* Sr3Ni2Cu2Sb4 (space group P-3m1): r2SCAN+rVV10 perceptual lightness L* 67, redness (a*) -2, colour coordinate b* -4, C* value in CIELAB color space 4
* TiVB2 (space group Amm2): r2SCAN perceptual lightness L* 74, redness (a*) 3, colour coordinate b* 0.00, C* value in CIELAB color space 3
* Ca2Rh2In (space group Immm): r2SCAN perceptual lightness L* 76, redness (a*) 0.00, colour coordinate b* 0.00, C* value in CIELAB color space 0.00
* L10 NiPt: r2SCAN perceptual lightness L* 86, redness (a*) 1, colour coordinate b* 3, C* value in CIELAB color space 3
* ScZrPt2Sn2 (space group R3m): r2SCAN perceptual lightness L* 74, redness (a*) -3, colour coordinate b* -7, C* value in CIELAB color space 7
* Zr2CrCoIr2Al2 (space group P-4m2): r2SCAN perceptual lightness L* 73, redness (a*) 1, colour coordinate b* -2, C* value in CIELAB color space 2
* ZrBi3 (space group Cmcm): r2SCAN+rVV10 perceptual lightness L* 82, redness (a*) 0.00, colour coordinate b* 1, C* value in CIELAB color space 1
* Y2Rh5Zn2Sb (space group P4/mbm): r2SCAN perceptual lightness L* 78, redness (a*) 1, colour coordinate b* 8, C* value in CIELAB color space 8
* Pd8AuGa2 (space group C2/m): r2SCAN perceptual lightness L* 82, redness (a*) 1, colour coordinate b* 5, C* value in CIELAB color space 5
* Y4SbAsTe2 (space group P2/m): r2SCAN+rVV10 perceptual lightness L* 59, redness (a*) -2, colour coordinate b* -7, C* value in CIELAB color space 7
* Ta3C2As (space group P63/mmc): r2SCAN perceptual lightness L* 83, redness (a*) 1, colour coordinate b* 2, C* value in CIELAB color space 2
* B2 VTc: r2SCAN perceptual lightness L* 81, redness (a*) -2, colour coordinate b* 0.00, C* value in CIELAB color space 2
* Ca2Ag9Zn3 (space group C222): r2SCAN perceptual lightness L* 91, redness (a*) 0.00, colour coordinate b* 5, C* value in CIELAB color space 5
* KPt5 (space group P6/mmm): r2SCAN perceptual lightness L* 84, redness (a*) 1, colour coordinate b* 1, C* value in CIELAB color space 1
* BaMgAu4In2 (space group R-3m): r2SCAN perceptual lightness L* 85, redness (a*) -1, colour coordinate b* -3, C* value in CIELAB color space 4
* Zr3RuRh2Ga3 (space group P-62m): r2SCAN perceptual lightness L* 76, redness (a*) -3, colour coordinate b* -3, C* value in CIELAB color space 5
* BaInSn4 (space group F-43m): r2SCAN perceptual lightness L* 89, redness (a*) 2, colour coordinate b* -1, C* value in CIELAB color space 2
* SrSn2Bi (space group P4/mmm): r2SCAN+rVV10 perceptual lightness L* 91, redness (a*) -1, colour coordinate b* 2, C* value in CIELAB color space 2
* SbAsP2 (space group R3m): r2SCAN+rVV10 perceptual lightness L* 78, redness (a*) -3, colour coordinate b* 1, C* value in CIELAB color space 3
* AgAuSb4 (space group P2/m): r2SCAN+rVV10 perceptual lightness L* 93, redness (a*) 0.00, colour coordinate b* -1, C* value in CIELAB color space 1
* VMnP (space group P-62m): r2SCAN perceptual lightness L* 80, redness (a*) -1, colour coordinate b* 6, C* value in CIELAB color space 6
* SmCoGe2 (space group Cmcm): r2SCAN perceptual lightness L* 69, redness (a*) 1, colour coordinate b* -1, C* value in CIELAB color space 2
* YZrMo4 (space group F-43m): r2SCAN perceptual lightness L* 86, redness (a*) -3, colour coordinate b* 3, C* value in CIELAB color space 4
* NdCo2B2 (space group P21/c): r2SCAN perceptual lightness L* 78, redness (a*) -1, colour coordinate b* 8, C* value in CIELAB color space 8